DFT results

Calculations on *CHOH → *COH + *H over Ir(100) with rev-vdW-DF2 (remark: not checked against measurements) yield a ΔEr (each adsorbed species calculated separately) of -0.58 eV.
With r2SCAN+rVV10//rev-vdW-DF2, we obtain for the elementary step CCCHCHCO* + * → CHCHCC* + CO* on Rh(100) (remark: not checked against measurements) a ΔEr (each adsorbed species calculated separately) of -0.45 eV.